pristine am-InGaZnO4 surface, surface Ga atom (bonded to 4 O, and to N of the adsorbate; 2.0 Å below the adsorbate-free surface's top heavy atom) beside intact adsorbed Sn(NMe2)4, surface concentration Γ = 0.86 nm⁻² by PBEsol ΔSCF on r2SCAN+rVV10 geometries (remark: its lab check passed, but had no case like this; one small patch, and a learned potential made the glass; its calibration, in a metal, may not carry over) -> Ga 2p3/2 core-level binding energy (CLBE, from the surface's pre-adsorption vacuum level, aligned to one measured peak) 1122.91 eV